Simulation summary

- barium gold phosphide Ba₂AuP [R3m], (11-20) face, t_film = 11.4 Å: HISS+SOC calculated VBM–CBM gap 1.11 eV
- Sc-Ti-Ga compound ScTi₂Ga₄ [I4/mmm], (101) face, t_film = 12.5 Å: BEEF-vdW calculated VBM–CBM gap 0.00 eV
- Ca-Rh-Bi compound CaRhBi₂ [P4/nmm]: r2SCAN+SOC calculated VBM–CBM gap 0.00 eV
- Pt-Ni compound Pt₃Ni [R-3m], (11-20) face, t_film = 5.4 Å: PBEsol+DMFT calculated VBM–CBM gap 0.00 eV